Calculated properties

Within r2SCAN+rVV10, the reaction SiH2Cl2(g) → SiH2Cl* + Cl* (dissociative adsorption; SiH2Cl goes to the Ge atom and Cl to the Sn atom) at neighbouring atoms of two dimers in one row (bare Ge and bare Sn) on otherwise H-covered Ge(001)-2×1 (2.56 nm² cell) is found to have a ZPE(TS) − ZPE(adsorbed state) of -0.02 eV, a zero-point vibrational contribution to the energy of the activated complex, relative to the separated reactants of 0.00 eV, a ZPE shift of the initial-state adsorption energy (before reaction) of 0.02 eV and a zero-point correction to ΔE_rxn, from the separated reactants to the product of 0.01 eV. The band of the wag of NH2 bonded to two Ir (the higher in wavenumber of 2 such; one mode per cell) at the reacting site after the step N2H4 → NH2* + NH2* (N2H4 dissociates at its N-N bond) on bare Ir(111) (1.0 nm² cell) was studied in rev-vdW-DF2 (remark: not checked against measurements; the product may have lower forms), where its infrared band strength per cell for out-of-plane polarisation equals 0.0 km/mol. an O vacancy near the interface of amorphous Al2O3 on bixbyite In2O3(001) (3.1 Å deep in the a-Al2O3 layer measured from interface 2, bonded to 3 Al) was studied in HSE (remark: one site in one model; shallow levels aren't counted; a lower structure may be missing), where its stable charge state across the band gap of bixbyite In2O3 equals 2 e. The reaction H2S(g) → SH* + H* (dissociative adsorption) at neighbouring atoms of two dimers in one row (bare Ge and bare Ge) on clean Ge(001) 2×1 (2.56 nm² supercell) was studied in RPBE//r2SCAN+rVV10 (remark: not checked against measurements), where its adsorption energy prior to reaction, negative for binding equals -0.26 eV and its E(product) − E(separated reactants) equals -0.84 eV. The carbon self-interstitial paired with substitutional vanadium on the silicon site in 4H-silicon carbide (#186) (4H polytype, charge +2, spin 1/2, on the quasi-cubic site of Si, about Cs symmetry, nucleus: C with 1 C at 1.44 Å and 3 Si at 1.90 to 1.99 Å, 2.92 Å from the atom with the most spin) was studied in HSE, where its carbon-13 contact hyperfine coupling equals -2.86 MHz, its axial component b of the carbon-13 hyperfine tensor (A∥ = a + 2b) equals 4.10 MHz, its local spin population from Voronoi analysis equals 0.035 electrons and its p-orbital spin population in the atom's PAW sphere equals 0.016 electrons. Within r²SCAN, Fe on Ga's site next to interstitial H in β-Ga2O3 (C2/m) (on the Ga site with 6 O neighbours at a mean 2.00 Å, net spin 4 μB at charge +2 and 5 μB at charge +1) (remark: the pair isn't bound at some charges; such barriers missed their lab check, and real ones can be far lower) is found to have an electron capture barrier E_b (classical, CCD, initial charge state q = +2) of 0.60 eV. Within r²SCAN, an O vacancy near the interface of SiO2 on Si0.75Ge0.25(001) strained to Si (0.9 Å into the Si0.75Ge0.25 from interface 1, total charge 0, reaction: Si-Si + HCl → Si-Cl + H-Si) (remark: one path at one site in one model; an end point may not be fully relaxed; more than one step, with one saddle converged; not checked against measurements) is found to have an E_a (forward) of 0.52 eV and a reverse activation energy of 1.68 eV. platinum cobalt oxide (#166) (delafossite structure, in shear on (0001) along [0-110], other stresses relaxed) was studied in r²SCAN (remark: run without spin, though a magnetic state lies lower at the highest stress), where its true (Cauchy) shear stress when sheared by 1.4% equals 1.19 GPa, its true (Cauchy) shear stress when sheared by 3.5% equals 3.00 GPa, its true (Cauchy) shear stress when sheared by 7% equals 6.09 GPa, its true (Cauchy) shear stress when sheared by 10.5% equals 9.34 GPa, its true (Cauchy) shear stress when sheared by 14% equals 12.8 GPa and its true (Cauchy) shear stress when sheared by 17.5% equals 16.5 GPa. the aqueous cleavage of the Si-N bond of Si(NH2)(OH)2-N(SiH3)2 (a cluster model of silicon nitride) by H2F3⁻ (3 further explicit waters, etchant at 1 mol/L, an alternative to the lowest path found, associative path) was studied in ωB97M-V/C-PCM//B3LYP-D4 (remark: this method missed its lab check; ωB97M-V's Si-N barriers are far below those from measured etch rates), where its Δ‡G at 25 °C (greatest increase from the reactants or any preceding local minimum) equals 33.0 kJ/mol. Substitutional titanium on the hafnium site paired with substitutional fluorine on the oxygen site (Ti_Hf–F_O) in monoclinic hafnium dioxide (charge -1, spin 1, on the O site with 3 Hf at a mean 2.08 Å, about C1 symmetry, nucleus: Ti with 6 O at 2.13 to 2.34 Å and 1 F at 2.22 Å, part of the defect and with the most spin) was studied in PBEsol on HSE06 geometries, where its local spin population from Voronoi analysis equals 1.441 electrons. Within r²SCAN, Sc on Zn's site in zinc-blende ZnS (F-43m) (in its lowest form at each charge) (remark: not checked against measurements) is found to have an isotropic elastic dipole in charge state +1 with the Fermi level at the VBM (positive for lattice expansion) of 6.6 eV. Within r2SCAN+rVV10, a Ru atom (bonded to 5 C, and to 4 Mo of the surface) of intact adsorbed (benzene)(1,3-cyclohexadiene)ruthenium on clean Mo(110) (0.89 nm⁻² coverage) (remark: partly dissociated, with a bond stretched by over 18%) is found to have a min. Ru-C bond distance of 2.18 Å, a largest bonded Ru–C distance of 2.33 Å, a length of the shortest bond from ruthenium to surface molybdenum of 2.47 Å, a length of the longest bond from ruthenium to surface molybdenum of 3.00 Å and a height along the surface normal, measured from the adsorbate-free slab's topmost heavy atom of 2.0 Å. Within r²SCAN, substitutional nitrogen on the oxygen site paired with substitutional carbon on the oxygen site (N_O–C_O) in α-quartz silicon dioxide (global-minimum configuration found for each charge state) (remark: the supercell may bias an open shell's anisotropy; depends on the cell's size; not checked against measurements) is found to have a strain derivative of the formation energy in charge state 0 under tensile biaxial strain in the (001) plane of 77 meV/%, a dE_f/dε for uniaxial stress ∥ [100] (ε > 0 in tension, q = 0, min. over orientations) of -39 meV/% and a dE_f/dε for uniaxial stress ∥ [100] (ε > 0 in tension, q = 0, max. over orientations) of 105 meV/%. A C atom (bonded to H, N and 2 C; one of 2 alike) of intact adsorbed (di-sec-butylamino)silane on clean Cu(111) (1.14 nm⁻² coverage) was studied in PBEsol ΔSCF on r2SCAN+rVV10 geometries (remark: not checked against measurements; the hole is probably overscreened in this small cell), where its core-level C 1s binding-energy shift (relative to C bonded to H, N and 2 C in gaseous SiH3(NsBu2), after adding the adsorbate-free surface's work function) equals -0.66 eV. Within HSE, substitutional cobalt on the zirconium site (Co_Zr) in m-zirconium oxide (charge +2, spin 5/2, about C1 symmetry, nucleus: Co with 6 O at 1.73 to 2.18 Å, part of the defect and with the most spin) (remark: not checked against measurements; a lower, rearranged state exists; the ground state is unsure) is found to have a cobalt-59 electric quadrupole coupling constant eQV_zz/h of 145 MHz and an EFG asymmetry (V_xx − V_yy)/V_zz of 0.51. NbCl3(NCO)⁻ formation by electron attachment to gas-phase NbCl4(NCO) with loss of a neutral chlorine atom was studied in CCSD(T)//ωB97X-D3(BJ) (remark: not checked against measurements; a large triples correction), where its thermochemical threshold at 0 K equals 0.39 eV.